r2SCAN, harmonic run on Sc8Sb4S3 in #12 finished: lowest zone-centre optical mode frequency calculated with r2SCAN (negative if imaginary) = 52 cm⁻¹, highest zone-centre mode frequency from r²SCAN, neglecting LO–TO splitting = 297 cm⁻¹, lowest r2SCAN vibrational frequency among modes that double the unit cell (negative for an imaginary mode) = 42 cm⁻¹, max. imag. phonon freq. (r2SCAN, listed as negative, 0 if none) = 0 cm⁻¹, r²SCAN maximum phonon frequency ω_max = 297 cm⁻¹, mode-averaged phonon frequency ω_avg from the r2SCAN meta-GGA = 167 cm⁻¹
the study of adsorption in BEEF-vdW (on RPBE's structures) run on Mo3InSe3 (10-10) in #176, slab: large finished: σ_BEEF-vdW(ΔE_ads(C)) = 0.32 eV
HSE06 run on Ga3LiAs2Te2 in #115 finished: calculated band gap E_g = 1.40 eV
r2SCAN run on sodalite-type Al6Ca4O13 (110) (remark: may be polar) finished: γ_surf = 1.64 J/m²
r2SCAN run on Al4Pt2Mn in #166 finished: shear modulus μ = 73 GPa, modulus of elasticity = 189 GPa
r2SCAN run on ZnTi4C3 in #194 finished: calculated band gap E_g = 0.00 eV
r2SCAN run on Sn24O47 in Amm2, no spin finished: formation energy = -1.83 eV/atom
r2SCAN+D4 run on SiS in #36 finished: ρ = 2.24 g/cm³, E_hull (compound itself excluded from the hull) = 76 meV per atom; vs lab value: SiS (phase not stated): density = 1.853 g/cm³ (288 K)
HSE06 run on Bi2SeS2 in Pnma finished: calculated band gap E_g = 1.61 eV
r2SCAN run on Tl3Rh2Gd3 in #189 (remark: the magnetic order is undecided) finished: site magnetic moment (max.) = 7.09 Bohr magnetons, saturation magnetization = 0.45 T, unsigned degree of spin polarisation at E_F = 5 %, energy of the lowest non-ferromagnetic order relative to the ferromagnetic state = -3 meV per magnetic atom
r2SCAN run on Ga4La2O9 in #12, no spin finished: volume per atom = 13.2 Å³/atom
r2SCAN, for its lowest face run on FeMn3Ge2 in #72 finished: E_surf = 0.98 J/m², WF = 4.14 eV
r2SCAN+U run on Mo8Sc7LaBa16O48 in #139 finished: formation energy = -3.09 eV/atom
HSE06 run on O3-type CoNaO2 finished: calculated min. direct gap = 4.23 eV
r2SCAN run on MoFe2O4 in #74 finished: elongation of the equilibrium morphology = 1.03, flatness of the Wulff construction = 1.3, percentage of total facet area from the dominant form in the equilibrium morphology = 42 %, mean surface energy of the equilibrium morphology = 0.942 J/m², 5 nm particle formation energy = -1.517 eV/atom, equilibrium morphology sphericity = 0.91
the study of adsorption in HSE06+D4 (starting from r2SCAN's structures) run on Ga2VTi3N2 (10-10) in #156 (remark: on one of two sides that nearly tie) finished: ΔE_ads of H (HSE06-D4) = -0.65 eV